DFT results

With DFT (PBEsol), we obtain for rhombohedral ScNi3PtAu intermetallic (space group R3m, rhombohedral) a volume of 13.7 Å³/atom.

With hybrid DFT (HSE06), we obtain for monoclinic MnAu6Cd2 intermetallic (space group C2/m, monoclinic) (remark: not the ground state) a volume of 18.0 Å³/atom.

With SOGGA, we obtain for orthorhombic InPd2RuMg3Ge2 (space group Amm2, orthorhombic) a volume of 16.4 Å³/atom.

With DFT (PBEsol), we obtain for orthorhombic GdYCuO4 (gadolinium yttrium copper oxide) (space group Cmcm, orthorhombic) a volume of 12.3 Å³/atom.